compound	space group	case	functional	remark	result
amorphous Al2O3 (bare surface)	-	recoil ejection of O from the surface, single trajectory, topmost O bonded to 2 Al atoms of the slab and given 11.21 eV of kinetic energy along the outward normal, 1.11 nm² supercell, T = 0 K	r2SCAN molecular dynamics	a learned potential made the glass	magnetic moment within the O's atomic spheres (at 56.4 fs) 1.37 μB; magnetic moment within the O's atomic spheres (at 71.29 fs) 1.39 μB; magnetic moment within the O's atomic spheres (at 89.53 fs) 1.40 μB
the aqueous equilibrium [Ru(C2H7NO)(H2O)4]²⁺ + H2O ⇌ [Ru(C2H7NO)(OH)(H2O)4]⁺ + H⁺	-	ligand, in any protonation state: ethanolamine	PBE0-D3(BJ)/SMD//B3LYP-D4 with 12 explicit outer waters	the same calculation in ωB97M-V/SMD missed its lab check; the method's mean absolute error on like measurements is 2.2 log units	pKa at 25 °C 8.5
tetragonal Ti2CN	#141	vacancy-assisted niobium migration, atomically ordered alloy, impurity substituting for titanium and paired with a vacant titanium site	PBEsol on r2SCAN geometries	the same calculation in r2SCAN missed its lab check	activation energy of diffusion at a fixed vacancy concentration 4.60 eV
cubic Cu	#225	decohesion at a (111) layer of aluminum atoms substituting for copper, Γ_Al = 18.09 nm⁻² (1 per primitive 2D cell), cell charge q = 0, cleaved between atomic planes spaced by 2.06 Å	r²SCAN	not checked against measurements	change in the rigid work of separation per Al atom (from the pure crystal's) -0.22 eV; peak traction (in rigid separation) 20.8 GPa; relative change in the peak traction (from the pure crystal's) -6.2 %
4H-SiC	P63mc	C on Si's site next to Ti on Si's site, 4H polytype, charge -1, spin 1/2, on the quasi-cubic site of Si and the quasi-cubic site of Si, about C1 symmetry, nucleus: Si with 4 C at 1.83 to 1.90 Å, 3.15 Å from the atom with the most spin	HSE	rough, as it's sensitive to the k-mesh; the isotropic part lacks core polarization	isotropic ²⁹Si hyperfine coupling a -30.1 MHz; axial ²⁹Si hyperfine coupling b (A∥ = a + 2b) -1.05 MHz
interstitial H atom near the interface of a HfSiO4 layer on Si(001)	-	0.1 Å into the Si from interface 1, the upper (001) face of Si against HfSiO4, bonded to 1 O at charge +1, bonded to 1 Si at charge -1, Fermi level at the VBM of Si, against H2 molecules	HISS	one site in one model; its depth differs with its charge; not checked against measurements	formation energy (charge -1) 1.84 eV
gas-phase dissociative ionization e⁻ + AcOnBu → nBu + OAc⁺ (rearranged) + 2 e⁻	-	parent molecule: butyl acetate	CCSD(T)//ωB97X-D3(BJ)	-	thermochemical threshold energy at 0 K 11.50 eV
non-crystalline In–Ga–Zn oxide with [In]:[Ga]:[Zn] = 1:4:1	-	O atom (bonded to 3 Ga; 2.56 Å from the defect) at an O vacancy holding two H (charge 0; as two H on metals; the missing O was bonded to 2 Ga and 1 Zn; nearest metals Ga at 1.8 Å, Ga at 2.4 Å, Zn at 2.6 Å, Ga at 3.0 Å and Ga at 3.6 Å)	r²SCAN	such values missed their lab check; a learned potential made the glass; includes a lasting rearrangement of the glass	quadrupole coupling C_Q of ¹⁷O 4.57 MHz; field-gradient asymmetry η 0.45
amorphous In-Ga oxide (In:Ga = 2:1)	-	In atom (bonded to 5 O at 2.08 to 2.26 Å), defect-free, quenched sample 6	r²SCAN	such values missed their lab check, which had only other elements; a learned potential made the glass; the sign means little, as η is near 1	quadrupole coupling C_Q of ¹¹⁵In -177 MHz; field-gradient asymmetry η 0.99
non-crystalline In–Ga–Zn oxide with [In]:[Ga]:[Zn] = 2:1:2	-	O atom (bonded to 1 In, 1 Ga and 1 Zn; 3.69 Å from the defect) at an O vacancy with one H 2.2 Å away (charge -1; as H on metal; the missing O was bonded to 2 In and 1 Zn; the metals nearest to the vacant site are Zn at 1.7 Å, In at 2.0 Å, In at 2.4 Å, Zn at 2.9 Å and Ga at 3.5 Å)	LAK on r2SCAN geometries	such values missed their lab check; a learned potential made the glass; metals trap two of the electrons, and in HSE06 such forms are almost never as stable as charge +1	quadrupole coupling C_Q of ¹⁷O 4.50 MHz
orthorhombic IrSi	#62	solute Bi atoms, chemical potentials bounded by the elemental phases or spontaneous vacancy formation, competing compounds not considered	optB86b-vdW on r2SCAN geometries	the same calculation in r2SCAN missed its lab check; this route is in doubt	equilibrium activation energy of diffusion by Si vacancies, from its most stable site (Ir-rich) 3.06 eV; equilibrium activation energy of diffusion by Si vacancies, from its most stable site (Si-rich) 4.52 eV
N2H4 adsorbed on the MeCp-precovered Ir(211) surface (1.6 MeCp/nm²)	-	1.82 nm² of surface per periodic cell	optB88-vdW//rev-vdW-DF2	the same calculation in rev-vdW-DF2 missed its lab check on clean surfaces; the clean surface's cell may differ in width	change in adsorption energy from the clean surface (positive if weaker) 0.43 eV
amorphous In-Zn oxide (In:Zn = 5:1)	-	O atom (bonded to 3 In at 2.11 to 2.14 Å), defect-free, quenched sample 6	r²SCAN	such values missed their lab check; a learned potential made the glass	quadrupole coupling C_Q of ¹⁷O 4.75 MHz; field-gradient asymmetry η 0.20
clean β-Si3N4(0001) surface	-	gain peak (mostly the umbrella of CH3 bonded to Si) in the infrared difference spectrum (after less before, reacting groups only, field normal to the surface, 20 cm-1 line width) of the step SiMe3(NMe2) → SiMe3* + NMe2*, cell covering 1.5 square nanometres	r2SCAN+rVV10	not checked against measurements; the product may have lower forms	infrared intensity gained (per cell, as that of one line of the same height) 14 km/mol
the reaction Al(C2H5)2(EtCp)* → Al(C2H5)2* + (EtCp)* on Al-terminated NiAl(100)	-	-	optB88-vdW//rev-vdW-DF2	the same calculation in rev-vdW-DF2 missed its lab check; an adsorbate's ring lies on the surface, and has nearly left its metal	activation barrier from the adsorbed reactant 0.67 eV
gaseous MoH(OOH)Cp2	-	-	ωB97X-D3(BJ)	-	dipole moment 2.03 D